Simulation summary

Crystal & Case & Functional & Remark & Reaction energy (each species adsorbed separately) [eV] \\
\hline
the reaction Ni(CH3CH(CH3)NC(CH3)NC(CH3)CH3)* → Ni* + CH3CH(CH3)NC(CH3)NC(CH3)CH3* on Al-terminated NiAl(100) & - & rev-vdW-DF2 & this method puts whole depositions too far uphill & -0.26 \\
N$_2$H$_4$(ads) → NH$_2$NH(ads) + H(ads) on Rh(211) at a CH$_2$CHCH$_2$ precoverage of 2.8 nm⁻² & 1.07 nm² surface supercell & optB88-vdW//rev-vdW-DF2 & not checked against measurements; the layer rearranges into a higher form than its reference, and a lower one may exist & -0.16 \\
the reaction Ni(CH3CH(CH2)CH3)Cl* → NiCl* + CH3CH(CH2)CH3* on Al-terminated Ni2Al3(10-11) & - & optB88-vdW//rev-vdW-DF2 & this method puts whole depositions too far uphill & -0.36 \\
the reaction Cu(Me-amd)* → Cu(CH3NC(CH3)NCH2)* + H* on Al/Cu-terminated η2-CuAl(001) (axes b < c < a) & Me-amd: N,N'-dimethylacetamidinate & r2SCAN+rVV10//rev-vdW-DF2 & this method puts whole depositions too far uphill & 0.11 \\
elementary step SiH$_2$Cl$_2$(ads) → SiHCl$_2$(ads) + H(ads) on CsCl-structured RuSi(110) terminated by both Ru and Si, at Ru precoverage of 16.5 nm⁻² & 0.97 nm² surface supercell & RPBE//rev-vdW-DF2 & not checked against measurements; the program warned about an electronic state; an adsorbed state may be short-lived; it may split as it lands; the surface itself rearranges & -1.94 \\
CH$_3$N(CH)CH$_3$* → CH$_3$N(CH)CH$_2$* + H* on Al/Ru-terminated RuAl(110) & - & r2SCAN+rVV10//rev-vdW-DF2 & not checked against measurements; the slab's lower magnetic state isn't used & -0.11 \\
reaction Hf(cyclo[C(CH2)CHCHCHCH])* → Hf* + cyclo[C(CH2)CHCHCHCH]* on Si-terminated HfSi(210) (axes b < c < a) & - & RPBE//rev-vdW-DF2 & this method puts whole depositions too far uphill & 2.04 \\
the reaction Al(CH3)Cl* → Al(CH3)* + Cl* on Al-terminated D023-ZrAl3(110) & - & optB88-vdW//rev-vdW-DF2 & this method puts whole depositions too far uphill & -0.01 \\